Simulation summary

With HSE, we obtain for a substitutional Pt impurity at the Zr site (PtZr) in monoclinic ZrO2 (charge +1, spin 1/2, about C1 symmetry, nucleus: O with 1 Pt at 1.96 Å and 2 Zr at 2.06 to 2.18 Å, 2.71 Å from the atom with the most spin) a ¹⁷O HFC principal value Aii (lowest in magnitude) of 0.85 MHz, a principal component of A(¹⁷O) with the second-largest magnitude of 1.52 MHz, a ¹⁷O principal hyperfine coupling constant (largest in magnitude) of -9.27 MHz and an A_iso^core(¹⁷O) of 2.15 MHz.